Computed values

## Ti2ReS3Se3 (Cm)
hybrid DFT (HSE06) results
calculated bandgap energy: 0.0 eV

## AlWTiHf2N5 (Imm2), ε = +2% along [010], all other strain components zero
DFT (r2SCAN) results
calculated bandgap energy: 0.0 eV

## Cs2O (R-3m)
r²SCAN+D3(BJ) results
calculated bandgap energy: 1.4 eV
measured: Cs2O (phase not stated): band gap = 2.0 eV (film, n-doped surface layer)

## Sn3HfS3Se5 (P3m1), ε_biax = -2% in the (0001) plane
r²SCANh results
calculated bandgap energy: 1.3 eV

## tetrataenite (NiFe), +2.25% [001]/[110] shear strain
HSE12s results
calculated bandgap energy: 0.0 eV

## Al3SiCP2N (Pm), ordered Pm structure with 46% unlike-atom pairs
hybrid DFT (HSE06) results
calculated bandgap energy: 0.6 eV

## ordered GaTe0.5S0.5 (R3m), -3% [1-100] uniaxial strain
sX-LDA results
calculated bandgap energy: 0.9 eV

## C7H5P (Pc), +1% uniaxial strain along [010]
HSE06+D3 results
remark: doubtful: the cell may not be fully relaxed
calculated bandgap energy: 3.8 eV

## C7H8S (P21)
HSE06+D3(BJ) results
calculated bandgap energy: 4.7 eV

## CdSnO3 (R32)
HSE06@PBE results
calculated bandgap energy: 2.0 eV
measured: CdSnO3 (perovskite): band gap = 3.0 eV

## Ti9O17 (P-1), +2% biaxial strain in the (010) plane
hybrid DFT (HSE06) results
calculated bandgap energy: 0.0 eV

## In3S4 (R-3m)
rev-vdW-DF2 results
calculated bandgap energy: 0.0 eV

## kyanite (Al2SiO5) (P-1), ε_biax = -3.6% in the (100) plane
HSEsol results
calculated bandgap energy: 8.0 eV
measured: unstrained Al2SiO5 (kyanite, P-1): band gap = 9.4 eV (300 K, normal-incidence specular reflectance)

## C10H10Cl2HgN6O2 (P-1), 3 GPa
rVV10 results
calculated bandgap energy: 1.9 eV

## MgVRh4Ga2 (P4/mmm)
DFT (LDA) results
calculated bandgap energy: 0.0 eV

## FeIn4 (Im-3m), 120° spin spiral
DFT (r2SCAN) results
calculated bandgap energy: 0.0 eV